DFT results

We ran a collision-limit estimate on PBE0-D3(BJ) on the gas-phase reaction Fe(dmp)3 → Fe(dmp)2 + dmp (dmp: 3-dimethylaminopropyl) (remark: not checked against measurements; a ground state's spin is unsure) and found that its log10 k$_∞$ (s⁻¹), upper bound, 200 °C is 7.6, its log10 k$_∞$ (s⁻¹), upper bound, 300 °C is 10.2 and its log10 k$_∞$ (s⁻¹), upper bound, 400 °C is 11.9.
When ZrO$_2$ (polar orthorhombic, No. 29) doped with Lu and Ta on 6.25% and 6.25% of the cation sites respectively (cell relaxed to zero stress, single Zr$_{28}$Lu$_2$Ta$_2$O$_{64}$ SQS, lowest-energy polarization inversion path found with no imposed uniformity, 32 f.u.) is calculated with r2SCAN+rVV10 (remark: not checked against measurements; its saddle is one of uniform reversal), the polarization switching barrier is 36.8 meV per formula unit.
We ran RPBE on rescaled r2SCAN geometries on a free-standing [0001] nanowire (d = 0.99 nm) of Ru (space group No. 194) (24 atoms per unit cell) (remark: this method missed its lab check on elements' work functions) and found that its work function Φ is 4.28 eV.
We ran r2SCAN on an O atom (bonded to 2 In and 1 Ga; to 3 In and 1 Zn without the defect; 2.13 Å from the defect) at an O vacancy (charge +2; the missing O was bonded to 2 In, 1 Ga and 1 Zn; nearest metals Ga at 1.7 Å, Zn at 2.1 Å, In at 2.4 Å, In at 2.5 Å and In at 3.5 Å) in amorphous 2:3:1 indium-gallium-zinc oxide (remark: such values missed their lab check; a learned potential made the glass; includes a lasting rearrangement of the glass) and found that its ¹⁷O quadrupolar coupling constant C_Q is 2.80 MHz and its asymmetry parameter η of the electric field gradient tensor is 0.57.
We ran r2SCAN on a hydroxyl's O at interstitial H (charge -1; with two electrons trapped on metals) in InGaZnO$_4$ in the amorphous phase (remark: such values missed their lab check; a learned potential made the glass; some sites may ionize in a larger cell; some sites aren't minima in HSE06; most sites include a lasting rearrangement of the glass; most sites are probably less stable than at charge +1) and found that its absolute value of C_Q(¹⁷O), averaged over 63 sites is 5.68 MHz, its minimum magnitude of the ¹⁷O quadrupolar coupling constant C_Q over 63 sites is 3.89 MHz, its upper end of the range of ¹⁷O C_Q magnitudes across 63 sites is 7.53 MHz, its standard deviation (1σ) of the magnitude of the ¹⁷O quadrupolar coupling constant C_Q over 63 sites is 0.85 MHz, its size of the quadrupole coupling C_Q of ¹⁷O (mean over the 4 sites where it's bonded to 2 Ga) is 6.15 MHz and its mean abs(C_Q) of ¹⁷O bonded to 2 Ga and 1 Zn (3 sites) is 5.17 MHz.
We ran r2SCAN+rVV10 on an isolated TiO$_2$(110) slab of 3 cation planes built from the α-PbO$_2$-like Pbcn phase (indexed with a = 4.5 Å, b = 5.5 Å, c = 4.9 Å, no adsorbates) (remark: not checked against measurements) and found that its effective CN in cation plane 1, numbered from the surface inward and averaged over both faces is 5.1 and its effective CN in cation plane 2, numbered from the surface inward and averaged over both faces is 5.8.
We ran scalar-relativistic r2SCAN on a free pair of neutral cobalt and rhenium atoms (lowest state found, V(r)/(Z_1Z_2e²/4πε_0r)) (remark: not checked against measurements; r2SCAN's free Co atom has a configuration that isn't the lowest in CCSD(T); lacks spin-orbit coupling, which matters here) and found that its ratio of the interatomic potential to the unscreened nuclear Coulomb repulsion at 1.6 Å is 0.000174, its ratio of the interatomic potential to the unscreened nuclear Coulomb repulsion at 1.8 Å is -2.56e-05 and its ratio of the interatomic potential to the unscreened nuclear Coulomb repulsion at 2 Å is -0.000130.
We ran rev-vdW-DF2 on Sb in place of one Si atom 4.4 Å below the Si-terminated C54-TiSi2(111) surface (axes a < b < c) (remark: this method missed its lab check on pure metals; the clean surface is partly reconstructed) and found that its substitutional impurity formation energy (μ_Sb set by gaseous SbH$_3$ minus 3/2 H$_2$, μ_Si by bulk solid Si) is -0.29 eV.
We ran r2SCAN+rVV10//rev-vdW-DF2 on Al(N(CH$_3$)$_2$)3* + TiF$_4$* → Al(N(CH$_3$)$_2$)3F* + TiF$_3$* on the Al-terminated Al$_3$Ti(110) surface (remark: this method puts whole depositions too far uphill; may include the slab's own magnetism) and found that its energy of reaction with all species adsorbed separately is 0.81 eV.
When the reaction MoCl5 → MoCl4* + Cl* at a full inhibitor layer of (dimethylamino)trimethylsilane (bound by SiMe3(NMe2) + H* → SiC3H9* + C2H7N; 2.7 per nm²) on amorphous WO3 with 4.1 OH per nm² (a model of tungsten's native oxide) (1.46 nm² cell, gas at 10 Pa) is calculated with transition-state theory on optB88-vdW//r2SCAN+rVV10 (remark: not checked against measurements; a higher saddle may lie on the way; a surface atom is drawn up, over an unknown barrier; an unconfirmed saddle; one patch of a glass that a learned potential made; the product can fall back, so it assumes a further step that takes 1 s; with estimated vibrations), the common logarithm of the net per-site reaction rate in s⁻¹ at 250 °C, competition from other reactions ignored is -10.3, the common logarithm of the net per-site reaction rate in s⁻¹ at 400 °C, competition from other reactions ignored is -11.0 and the common logarithm of the net per-site reaction rate in s⁻¹ at 550 °C, competition from other reactions ignored is -11.4.
When w-AlN:Y with Y at 41.7% of cation sites (cell relaxed to zero stress, single Al$_{28}$Y$_{20}$N$_{48}$ SQS, lowest-energy polarization inversion path found with no imposed uniformity, 48 f.u.) is calculated with PBEsol (remark: not checked against measurements), the polarization switching barrier is 32.5 meV per formula unit.
We ran r2SCAN on the Σ9 (111)/(-1-15)[1-10] asymmetric tilt grain boundary in bcc W (remark: not checked against measurements) and found that its work of separation relative to the crystal's relaxed free surfaces is 5.05 J/m² and its W$_{sep}$ (perfect crystal, cleaved on the boundary planes) is 7.95 J/m².
When LiIrAl$_2$ (space group No. 225) (r2SCAN-optimized geometry) is calculated with HSE06 + Boltzmann transport with a constant mean free path (remark: the same calculation in r2SCAN missed its lab check), the ordinary low-field Hall coefficient R$_H$ at 295 K (negative for electrons) is 0.482 ×10⁻¹⁰ m³/C.
We ran CCSD(T)//ωB97X-D3(BJ) on the gas-phase dissociative electron attachment e⁻ + nPrCOOH → CH3CH2CH2CO2 + H⁻ (parent molecule: butyric acid) (remark: not checked against measurements) and found that its thermochemical threshold at 0 K is 3.96 eV.
When NbF$_5$/hydroxylated α-Al$_2$O$_3$(0001), bridging OH density 15.3 nm⁻² (0.73 intact molecules per nm²) is calculated with r2SCAN+rVV10 (remark: a bond of the surface opens), the Bader charge on the adsorbate (net, positive for electron loss) is -0.19 e and the shift in the local vacuum level above the surface upon adsorption is 1.08 eV.
When a surface Ir atom (bonded to 9 Ir, and to 2 C of the adsorbate; level with the adsorbate-free surface's top heavy atom; one of 2 alike) beside intact adsorbed benzotriazole on clean (111) surface of iridium (adsorbed at a surface density of 0.98 × 10¹⁴ per cm²) is calculated with r2SCAN on r2SCAN+rVV10 geometries, the ground-state partial charge on Ir from Bader analysis is 0.02 e, the Bader charge of Ir with the core hole (hole charge included) is -0.14 e and the difference between the highest and lowest initial-state Ir 4f7/2 shifts of like atoms is 0.09 eV.
We ran r2SCAN on w-Ga$_{0.75}$Sc$_{0.25}$N:In with In at 12.5% of cation sites (σ = 0, Ga$_{30}$Sc$_{12}$In$_6$N$_{48}$ SQS (one configuration), homogeneous P reversal, wurtzite → h-BN-like → inverted wurtzite) (remark: not checked against measurements) and found that its polarization switching barrier is 258.2 meV per formula unit, its ΔE between final and initial polarization states, E$_{final}$ − E$_{initial}$, with dopants kept on their original sites is 4.0 meV per formula unit and its c-axis spontaneous polarization, half the polarization change on switching is 118.0 μC/cm².
We ran harmonic transition-state theory on rev-vdW-DF2 on TaHI$_4$(ads) → TaI$_4$(ads) + H(ads) on Al-terminated Al$_3$Ta(110) (remark: this method missed its lab check on barriers) and found that its log10 of the forward rate coefficient in s⁻¹ at 200 °C is 8.0, its log10 of the forward rate coefficient in s⁻¹ at 300 °C is 8.8, its log10 of the forward rate coefficient in s⁻¹ at 400 °C is 9.4 and its log10 of the reverse rate coefficient in s⁻¹ per surface site at 300 °C, for unit coverages of the reacting species is 10.0.
When an isolated Mo adatom at a close-packed step of the Mo(110) surface is calculated with PBEsol (remark: the same calculation in r2SCAN+rVV10 missed its lab check on barriers), the hopping activation energy on the upper side of the step, on the terrace is 0.644 eV, the E$_d$ for hopping along the lower side of the step edge is 0.649 eV, the hopping barrier for interlayer transport down the step, measured from the upper-edge site is 1.599 eV, the Ehrlich–Schwoebel barrier for hopping (step-descent saddle energy minus terrace saddle energy) is 1.348 eV, the downhill exchange barrier at the step, from the upper edge is 0.651 eV and the ES barrier for descent by exchange, E$_{saddle}$(step) − E$_{saddle}$(terrace) is 0.400 eV.
We ran HSE06 on Cl on the C site next to the C vacancy (ClC–VC) in 4H-SiC (space group No. 186) (4H polytype, charge +2, spin 1/2, on the quasi-cubic site of C and the quasi-cubic site of C, about C1 symmetry, nucleus: Cl with 3 Si at 2.23 to 2.29 Å, part of the defect, 3.59 Å from the atom with the most spin) (remark: the isotropic part lacks core polarization; in a test radical the isotropic part was over 25% off the all-electron value) and found that its ³⁵Cl isotropic hyperfine coupling constant is -7.78 MHz and its anisotropic HFCC b for ³⁵Cl (A∥ = a$_{iso}$ + 2b) is -0.47 MHz.
When an O atom (bonded to 3 In; 2.59 Å from the defect) at an O vacancy (charge +2; the missing O was bonded to 3 In; nearest metals In at 2.1 Å, In at 2.6 Å, In at 3.4 Å, In at 3.5 Å and In at 3.5 Å) in In-Zn-O in the amorphous phase (In:Zn at. ratio 2:1) is calculated with LAK on r2SCAN geometries (remark: such values missed their lab check; a learned potential made the glass), the ¹⁷O quadrupolar coupling constant C_Q is 5.19 MHz.
When W on the Zr site (WZr) in m-ZrO$_2$ (N↑ − N↓ equivalent to 2 μB at q = 0 and 3 μB at q = -1) is calculated with HSE06 (remark: such values missed their lab check), the reorganisation energy λ for q = 0, starting at the q = -1 equilibrium geometry is 1.33 eV, the electron–phonon coupling strength (Huang–Rhys factor) in charge state 0, from the geometry of charge state -1 is 36, the 1D effective phonon energy ħΩ, charge 0, 0/-1 CCD is 33 meV and the 1D effective phonon energy ħΩ, charge -1, 0/-1 CCD is 25 meV.
When the reaction NH2* + aniline → NHPh* + NH3 on α-cristobalite SiO$_2$(101) slab terminated with NH$_2$ at 4.9 groups/nm² (10 Pa gas pressure, 1.63 nm² cell) is calculated with transition-state theory on HSE06-D3(BJ)//r2SCAN+rVV10 (remark: r2SCAN+rVV10 missed its lab check on sticking probabilities; the slab has a lower form; the surface is metastable, as it has a lower form), the Arrhenius activation energy of the reaction from the adsorbed state at 250 °C is 1.47 eV, the log10(k/s⁻¹) from the adsorbed state at 250 °C is -2.5, the log10 of the rate constant of the reverse reaction in s⁻¹ at 250 °C is -2.3 and the base-10 logarithm of the reactive sticking coefficient, 250 °C is -13.0.
When Sc on the In site (ScIn) in zinc-blende InAs (zero net charge) is calculated with r2SCAN, the Sc displacement from the ideal lattice site is 0.00 Å.